First-principles data

LaBi2 (space group C2/m) / anisotropic Eliashberg theory in PBEsol / superconducting critical temperature Tc (anisotropic Migdal–Eliashberg): 0.1 K
Mo7Si (space group Pm-3) / anisotropic Eliashberg theory in PBEsol / superconducting critical temperature Tc (anisotropic Migdal–Eliashberg): 10.8 K